{"compound": "NpPd₃", "space_group": "P6₃/mmc, #194", "method": "LDA", "net magnetic moment μ [Bohr magnetons per atom]": 0.8}
{"compound": "Co₄Ga", "space_group": "I4/m, #87", "system": "ferromagnetic (001) sheets with alternating magnetization", "method": "LDA", "net magnetic moment μ [Bohr magnetons per atom]": 0.0}
{"compound": "Ru₃Ir₃Co", "space_group": "Cm, #8", "system": "parallel spins", "method": "LDA", "net magnetic moment μ [Bohr magnetons per atom]": 0.2}
{"compound": "NaLiV₃O₇", "space_group": "Fmmm, #69", "method": "PBE+U", "net magnetic moment μ [Bohr magnetons per atom]": 0.0}